According to PBEsol+DMFT, NiRu8 [I4/mmm] has a largest lasting moment of a d shell in the paramagnet of 0.136 μB, a largest instantaneous moment of a d shell of 1.594 μB and a mass enhancement of the quasiparticles of 1.262. According to PBEsol+DMFT, C substituting for O (site 1 of 4) in BaNb7O9 [P4/mmm] (1 in 18) has a largest lasting moment of a d shell in the paramagnet of 0.114 μB and a largest instantaneous moment of a d shell of 1.586 μB. At the PBEsol+DMFT level, RbVBr3 [P6_3/mmc] shows a largest lasting moment of a d shell in the paramagnet of 2.966 μB and a largest instantaneous moment of a d shell of 3.051 μB. At the PBEsol+DMFT level, MnRhCoGe [F-43m] shows a largest lasting moment of a d shell in the paramagnet of 3.679 μB and a largest instantaneous moment of a d shell of 3.813 μB. At the PBEsol+DMFT level, neutral V_{I} in Mo3Se3I [R-3] (simulation box of 28 atoms) shows a largest lasting moment of a d shell in the paramagnet of 0.272 μB and a largest instantaneous moment of a d shell of 1.738 μB. According to PBEsol+DMFT, antiperovskite Fe3ZnC has a largest lasting moment of a d shell in the paramagnet of 1.225 μB and a largest instantaneous moment of a d shell of 2.053 μB. According to PBEsol+DMFT, a neutral Sr vacancy (site 1 of 2) in Sr3TiCr2O9 [P3m1] (45-atom cell) has a largest lasting moment of a d shell in the paramagnet of 1.232 μB and a largest instantaneous moment of a d shell of 2.080 μB. According to PBEsol+DMFT, Nb2Au [Fmmm] has a largest lasting moment of a d shell in the paramagnet of 0.061 μB, a largest instantaneous moment of a d shell of 1.742 μB and a mass enhancement of the quasiparticles of 1.097. At the PBEsol+DMFT level, the (110) surface of CoPtNi2Al4 [P4mm] (6.1 Å film) shows a largest lasting moment of a d shell in the paramagnet of 0.484 μB, a largest instantaneous moment of a d shell of 1.422 μB and a mass enhancement of the quasiparticles of 1.516. At the PBEsol+DMFT level, Cd_{Mn} in Heusler MnCo2Si (25% Cd-doped) shows a largest lasting moment of a d shell in the paramagnet of 3.209 μB and a largest instantaneous moment of a d shell of 3.428 μB. According to PBEsol+DMFT, NbVF6 [Fm-3m] (remark: not the ground state) has a largest lasting moment of a d shell in the paramagnet of 2.954 μB and a largest instantaneous moment of a d shell of 3.001 μB. At the PBEsol+DMFT level, Cu substituting for Co in MnCo2Al [Fm-3m] (12.5% Cu) shows a largest lasting moment of a d shell in the paramagnet of 3.240 μB and a largest instantaneous moment of a d shell of 3.458 μB. At the PBEsol+DMFT level, BaSrRu2O6 [I-42m] shows a largest lasting moment of a d shell in the paramagnet of 1.129 μB, a largest instantaneous moment of a d shell of 1.815 μB and a mass enhancement of the quasiparticles of 2.377. According to PBEsol+DMFT, the (110) face of MgPtNiAl [F-43m] (t_film = 4.3 Å) has a largest lasting moment of a d shell in the paramagnet of 0.061 μB, a largest instantaneous moment of a d shell of 0.925 μB and a mass enhancement of the quasiparticles of 1.194. At the PBEsol+DMFT level, Co2NiCuAl4 [P4mm] shows a largest lasting moment of a d shell in the paramagnet of 0.207 μB, a largest instantaneous moment of a d shell of 1.329 μB and a mass enhancement of the quasiparticles of 1.338. At the PBEsol+DMFT level, Fe_{Al} in PdAl2 [Fm-3m] (1/16 substitution) shows a largest lasting moment of a d shell in the paramagnet of 2.503 μB and a largest instantaneous moment of a d shell of 2.732 μB. At the PBEsol+DMFT level, Fe2Co5Ni [I4/mmm] shows a largest lasting moment of a d shell in the paramagnet of 2.079 μB and a largest instantaneous moment of a d shell of 2.508 μB. At the PBEsol+DMFT level, Fe_{Ga} in corundum-type Ga2O3 (1/16 substitution) shows a largest lasting moment of a d shell in the paramagnet of 4.718 μB and a largest instantaneous moment of a d shell of 4.744 μB. At the PBEsol+DMFT level, Cl_{F} (next to 1 Sc) in ScAg2CoF7 [Imma] (1/28 substitution) (remark: not the ground state) shows a largest lasting moment of a d shell in the paramagnet of 2.924 μB and a largest instantaneous moment of a d shell of 2.937 μB. According to PBEsol+DMFT, Co_{Ni} in NiSeS [P2_13] (1/8 substitution) has a largest lasting moment of a d shell in the paramagnet of 0.331 μB and a largest instantaneous moment of a d shell of 1.428 μB. At the PBEsol+DMFT level, Na substituting for Ca in CaFe2Ni3 [P6/mmm] (1 in 6) shows a largest lasting moment of a d shell in the paramagnet of 2.460 μB and a largest instantaneous moment of a d shell of 2.672 μB. According to PBEsol+DMFT, Sc substituting for Mn in hexagonal Mn3Ge [P63/mmc] (1 in 18) has a largest lasting moment of a d shell in the paramagnet of 2.962 μB and a largest instantaneous moment of a d shell of 3.278 μB. At the PBEsol+DMFT level, K2NaCrH6 [Fm-3m] shows a largest lasting moment of a d shell in the paramagnet of 3.322 μB and a largest instantaneous moment of a d shell of 3.498 μB. According to PBEsol+DMFT, CuHgF5 [P-1] has a largest lasting moment of a d shell in the paramagnet of 1.835 μB and a largest instantaneous moment of a d shell of 1.875 μB.